Simulation summary

When the reaction Si-CH3 + H2O → Si-OH + CH4 of one molecule with one Si-CH3 bond in amorphous SiCN:H dielectric whose H atomic fraction is 39% (represented by Si36N22C28H54) (single typical site: bond length 1.87 Å, Si under attack with 1 H and 3 C neighbors, departing C with 3 H and 1 Si neighbors at 105°, 113° and 114° to the bond) is calculated with rev-vdW-DF2 on r²SCAN+rVV10 geometries (remark: not checked against measurements; the glass is a bond-switching model), the energy of the molecule beside the bond before it reacts (relative to the free gas and the empty glass) is -0.41 eV.